Task: estimate the r²SCAN+rVV10 result for LiBeP (P63mc).
Answer: D_calc 2.17 g/cc and decomposition energy (negative if stable) 39 meV atom⁻¹
In the lab, LiBeP (anti-PbFCl type, P4/nmm) shows a density of 1.98 g/cm³.

Task: estimate the HSE06 result for RaS (Fm-3m).
Answer: computed bandgap energy 3.34 eV

Q: What does r2SCAN give for Hf4ZrN6 (Cmcm)?
A: The formation energy is -1.88 eV/atom.

Task: estimate the r²SCAN with independent particles and G0W0's gap, where absorption reaches 1 per μm result for Ti3O3N2 (Cmcm) (remark: by direct transitions alone, 0.14 eV above the indirect gap).
Answer: E(α = 1 μm⁻¹) 2.97 eV

Task: estimate the r2SCAN result for BaTa3O8 (Cmmm).
Answer: computed bandgap energy 0.00 eV

Q: What does a learned potential, on a structure that the potential relaxed and DFT didn't give for Pr2BeNiO6 (R-3)?
A: The MLIP-relaxed volume (no DFT relaxation) is 10.03 Å3/atom, the MLIP formation energy (MLIP-relaxed structure, no DFT relaxation) is -2.719 eV/atom and the ML-potential decomposition energy (negative if stable, structure relaxed by the potential and not by DFT) is 110 meV atom⁻¹.

Task: estimate the r²SCAN+rVV10, for the best-conducting or the mean polarisation result for Cu2Se3 (Fdd2) (remark: above a zero of ε1 at 1.38 eV that is too damped to count).
Answer: first plasmon energy E_p (best-conducting or mean polarisation) 18.60 eV

Task: estimate the r²SCAN+rVV10 result for CuSiB6 (Cmce).
Answer: D_calc 3.66 g/cc, decomposition energy (negative if stable) 56 meV atom⁻¹ and cohesive energy per atom 5.82 eV/atom

Task: estimate the r2SCAN result for Mg4Ti2Ta3N9 (P-3m1).
Answer: atomic volume 10.1 Å3/atom

Q: What does r²SCANh give for Na2Ge3P3 (C2/m)?
A: The computed direct band gap is 2.08 eV, the D_calc is 3.07 g/cc and the decomposition energy (negative if stable) is 38 meV atom⁻¹.

Task: estimate the HSE06 result for ordered GaSb0.25As0.75 (P-43m).
Answer: computed bandgap energy 0.83 eV
Experiment gives GaSb0.25As0.75 (alloy, F-43m) a band gap of 1.08 eV (film, 300 K, photoemission).

Task: estimate the r²SCAN+rVV10 result for ZnGa2GeAs4 (I-4).
Answer: net spin moment 0.00 μ_B/atom

Task: estimate the r2SCAN result for ScTa3O6 (R-3).
Answer: atomic volume 13.6 Å3/atom

Q: What does linear response in r²SCAN give for ZrTa5C5 (C2/m)?
A: The electron-phonon coupling parameter λ_el-ph is 0.46.

Q: What does r²SCAN+rVV10 give for Cs4Zn2SnGeTe8 (Cc)?
A: The bulk modulus K is 19 GPa.

Task: estimate the r2SCAN result for the (100) face of Pd5Au2O8 (P21/c).
Answer: vacuum work function 6.02 eV